Calculated properties

Task: estimate the r2SCAN+rVV10 on rev-vdW-DF2 geometries result for an ordered monolayer of the thiol C18H38S (R-SH → RS* + ½ H2, R = octadecyl) on (110) face of bare tantalum (molecular coverage 4.35 nm⁻², 1 per periodic cell) (remark: not checked against measurements).
Answer: reaction energy per molecule (from the uncoated surface and the gas, negative if favourable) -4.50 eV and work function of the uncoated surface 5.00 eV

Task: estimate the r2SCAN+rVV10 on rev-vdW-DF2 geometries result for an ordered monolayer of the phosphonic acid C11H25O4P (R-PO(OH)2 → RPO3H* + ½ H2, R = 11-hydroxyundecyl) on bare RuAl(110) (3.19 molecules per nm², 2 per cell) (remark: not checked against measurements; r2SCAN+rVV10's magnetism here may be an artefact).
Answer: reaction energy per molecule (from the uncoated surface and the gas, negative if favourable) -3.01 eV and work function of the uncoated surface 4.82 eV